Simulation summary

## hexagonal La2O3 in P-3m1, Hf on La's site next to Sr on La's site, charge +1, spin 1/2, about C1 symmetry
r2SCAN on HSE06 geometries results
remark: a lower, rearranged state exists
net spin on all the Hf atoms: -0.01 electrons
net spin on all the La atoms: -0.01 electrons
net spin on all the O atoms: 1.02 electrons
net spin on all the Sr atoms: 0.00 electrons

## HfO2 (hafnium oxide) in Pca2_1, defect pair of a Mg dopant on a Hf site and an O vacancy, q = +1, S = 1/2, 3-fold coordinated O site with a mean Hf–O distance of 2.10 Å, approximate C1 symmetry
HSE06 results
remark: this charge is never the stable one; the electron may be partly the host's own
net spin on all the Hf atoms: -0.03 electrons
net spin on all the Mg atoms: 0.00 electrons
net spin on all the O atoms: 1.03 electrons

## HfZrO4 (hafnium zirconium oxide) in Pc, Mn dopant on a Hf site, polar orthorhombic phase, Hf/Zr in alternating (001) planes, q = +1, S = 2, approx. C1 symmetry
DD-PBE0 on HSE06 geometries results
remark: a state with opposed spins is lower; the ground state is unsure
net spin on all the Hf atoms: 0.00 electrons
net spin on all the Mn atoms: 2.93 electrons
net spin on all the O atoms: 1.06 electrons
net spin on all the Zr atoms: 0.01 electrons

## hafnon (HfSiO4), defect pair of a P dopant on a Si site and a Ti dopant on a Hf site, q = 0, S = 1/2, approximately C_2v symmetry
DD-PBE0 on HSE06 geometries results
net spin on all the Hf atoms: 0.01 electrons
net spin on all the O atoms: 0.07 electrons
net spin on all the P atoms: 0.00 electrons
net spin on all the Si atoms: 0.00 electrons
net spin on all the Ti atoms: 0.92 electrons

## α-quartz SiO2, defect pair of a Hf dopant on a Si site and a Sn dopant on a Si site, q = +1, S = 1/2, approximately C1 symmetry
DD-PBE0 on HSE06 geometries results
net spin on all the Hf atoms: -0.01 electrons
net spin on all the O atoms: 1.02 electrons
net spin on all the Si atoms: 0.00 electrons
net spin on all the Sn atoms: -0.01 electrons